non-crystalline Al2O3 carrying 7.2 fluorine atoms per nm² of surface, Al atom (in C2H6Al; bonded to 2 C, and to 2 F of the surface) of reacted AlMe3 (split into C2H6Al (on F) and CH3 (on Al)), surface concentration Γ = 0.90 nm⁻² by HSE06 ΔSCF on r²SCAN+rVV10 geometries (remark: not checked against measurements; one small patch, and a learned potential made the glass; the surface is metastable, as it has a lower form; other products may be lower) -> Al 2p3/2 XPS binding energy relative to that of Al with 3 C neighbours in trimethylaluminium vapour 1.57 eV